{"formula": "gas-phase dissociative electron attachment e⁻ + AsMe2(OSiMe3) → AsMe(OSiMe3) + CH3⁻", "xc": "PBE0-D3(BJ)//ωB97X-D3(BJ)", "remark": "not checked against measurements", "thermodynamic threshold (T = 0 K) [eV]": 2.74}